| Formula | Case | Method | Remark | Result |
|---|---|---|---|---|
| dissociation of adsorbed BCl2 into adsorbed BCl and Cl on Cu(111) | - | optB88-vdW//rev-vdW-DF2 | the same calculation in rev-vdW-DF2 missed its lab check | activation barrier relative to the adsorbed reactant 0.26 eV |
| the reaction RuO(dmpd)* → Ru(dmpd)* + O* on Ru(10-11) | dmpd: 2,4-dimethylpentadienyl | r2SCAN+rVV10//rev-vdW-DF2 | the same calculation in rev-vdW-DF2 missed its lab check | activation barrier relative to the adsorbed reactant 0.20 eV |
| decomposition SiH2Cl2* → SiH2Cl* + Cl* over Ni-terminated δ-Ni2Si(100), indexed with b < a < c | - | rev-vdW-DF2 | this method missed its lab check; it probably has a faster way to split | activation barrier relative to the adsorbed reactant 0.57 eV; apparent activation barrier, referenced to the gas-phase reactant -1.28 eV |
| the reaction MoOBr4* → MoOBr3* + Br* on Si-terminated hexagonal MoSi2(10-11) | - | r2SCAN+rVV10//rev-vdW-DF2 | the same calculation in rev-vdW-DF2 missed its lab check; the surface itself rearranges | activation barrier relative to the adsorbed reactant 0.17 eV; apparent activation barrier, referenced to the gas-phase reactant -3.87 eV |
| dissociation of adsorbed Mo(CH2CHCHCH2) into adsorbed Mo(CH2CHCCH2) and H on Mo(110) | - | RPBE//rev-vdW-DF2 | - | activation barrier relative to the adsorbed reactant 0.88 eV |
| H atom transfer from adsorbed (CH3)3CN to the Si-terminated (112) surface of tetragonal WSi2, leaving CH3C(CH2)(CH3)N* | - | rev-vdW-DF2 | this method missed its lab check | activation barrier relative to the adsorbed reactant 1.68 eV |
| the reaction CNH* → CN* + H* on Ir(111) | - | optB88-vdW//rev-vdW-DF2 | the same calculation in rev-vdW-DF2 missed its lab check | activation barrier relative to the adsorbed reactant 1.38 eV |
| SiH2F_ad → SiH2_ad + F_ad on PtSi (011) (Si-terminated, axes b < a < c) | - | r2SCAN+rVV10//rev-vdW-DF2 | the same calculation in rev-vdW-DF2 missed its lab check | activation barrier relative to the adsorbed reactant 0.63 eV |
| SiCl2I2_ads → SiClI2_ads + Cl_ads on silicon-terminated Mo3Si(110) | - | r2SCAN+rVV10//rev-vdW-DF2 | the same calculation in rev-vdW-DF2 missed its lab check; the barrier may be too low, as DFT didn't follow the whole path | activation barrier relative to the adsorbed reactant 0.47 eV; apparent activation barrier, referenced to the gas-phase reactant -1.58 eV |
| the reaction CH3O* → HCHO* + H* on Al-terminated θ-CuAl2(001) | - | rev-vdW-DF2 | this method missed its lab check | activation barrier relative to the adsorbed reactant 1.56 eV |
| Al(C2H5)3Cl* → Al(C2H5)2Cl* + C2H5* on Al/Ni-terminated NiAl(110) | - | r2SCAN+rVV10//rev-vdW-DF2 | the same calculation in rev-vdW-DF2 missed its lab check | activation barrier relative to the adsorbed reactant 0.50 eV |
| reaction RhO(cod)* → RhO* + cod* on Rh(111) | cod: 1,5-cyclooctadiene | optB88-vdW//rev-vdW-DF2 | the same calculation in rev-vdW-DF2 missed its lab check; DFT didn't follow the whole path | activation barrier relative to the adsorbed reactant 1.78 eV |
| the reaction Ta(CH3OH)(CH3O)N* → Ta(CH3O)N* + CH3OH* on N-terminated ε-TaN(10-11) | - | rev-vdW-DF2 | this method missed its lab check; the barrier may be far too high, as the path may not begin at the reactant's lowest pose | activation barrier relative to the adsorbed reactant 0.70 eV |
| AlH(CH3)2F* → AlH(CH3)F* + CH3* on Al/Ir-terminated IrAl(110) | - | rev-vdW-DF2 | this method missed its lab check; a bond is so stretched that an adsorbate may be little more than its pieces | activation barrier relative to the adsorbed reactant 0.22 eV |
| the reaction OH* → H* + O* on Ru/Si-terminated CsCl-type RuSi(110) | - | RPBE//rev-vdW-DF2 | - | activation barrier relative to the adsorbed reactant 1.52 eV |
| SiBr3I_ads → SiBr2I_ads + Br_ads on silicon-terminated NbSi2(10-12) | - | rev-vdW-DF2 | this method missed its lab check; only an estimate, as no saddle converged | activation barrier relative to the adsorbed reactant 0.37 eV; apparent activation barrier, referenced to the gas-phase reactant -0.33 eV |